Task: estimate the r2SCAN result for ordered Ba0.25Sr0.75BiO3 [P1].
Answer: Ba 5p orbital occupancy per atom 5.9, centroid of the occupied Ba 5p PDOS (E_VBM = 0) -11.57 eV, Bi 6s orbital occupancy per atom 1.4, centroid of the occupied Bi 6s PDOS (E_VBM = 0) -8.95 eV, Bi 6p orbital occupancy per atom 1.2 and centroid of the occupied Bi 6p PDOS (E_VBM = 0) -4.53 eV

Q: What does r2SCAN give for EuPb3 [Pm-3m]?
A: The Pb 6p orbital occupancy per atom is 2.3 and the occupied Pb 6p band centre relative to E_F is -2.39 eV.

Task: estimate the r2SCAN+U result for Ce3O11Th3 [Pm].
Answer: Ce 5d orbital occupancy per atom 1.3, occupied Ce 5d band centre relative to E_F -4.55 eV, Ce 4f orbital occupancy per atom 1.0, occupied Ce 4f band centre relative to E_F -1.28 eV, Th 6d orbital occupancy per atom 1.3 and occupied Th 6d band centre relative to E_F -4.88 eV

Task: estimate the r2SCAN+rVV10 result for K3Ac3ZrS8 [R-3m].
Answer: K 3p orbital occupancy per atom 6.0, centroid of the occupied K 3p PDOS (E_VBM = 0) -12.40 eV, Ac 6d orbital occupancy per atom 1.7, Ac 5f orbital occupancy per atom 0.5, centroid of the occupied Ac 5f PDOS (E_VBM = 0) -1.88 eV and Zr 4d orbital occupancy per atom 2.5

Q: What does r2SCAN give for TiAuIn [P63/mmc]?
A: The Ti 3d orbital occupancy per atom is 2.9, the occupied Ti 3d band centre relative to E_F is -1.52 eV, the Au 5d orbital occupancy per atom is 9.5, the occupied Au 5d band centre relative to E_F is -5.43 eV, the In 5s orbital occupancy per atom is 1.3 and the occupied In 5s band centre relative to E_F is -6.49 eV.

Task: estimate the r2SCAN+rVV10 result for Sc(NH3)2Cl3 [P-1].
Answer: Cl 3p orbital occupancy per atom 5.5 and centroid of the occupied Cl 3p PDOS (E_VBM = 0) -1.11 eV

Q: What does r2SCAN give for CaO5PbSi [C2/c]?
A: The O 2p orbital occupancy per atom is 5.1 and the centroid of the occupied O 2p PDOS (E_VBM = 0) is -2.00 eV.

Q: What does r2SCAN give for PtRu2Ta [P4/mmm]?
A: The Ta 5d orbital occupancy per atom is 3.8, the occupied Ta 5d band centre relative to E_F is -3.13 eV, the Ru 4d orbital occupancy per atom is 7.3, the occupied Ru 4d band centre relative to E_F is -2.58 eV, the Pt 5d orbital occupancy per atom is 8.7 and the occupied Pt 5d band centre relative to E_F is -4.25 eV.